Computed values

1. TiZrSeS2O3, freestanding sheet: PET-OMat-S (machine-learned potential) (remark: doubtful: the cell and its end members may not have kept one structure) E_mix (reference: ZrTiSeS5 and ZrTiSeO5 sheets of the same type) 135.2 meV/atom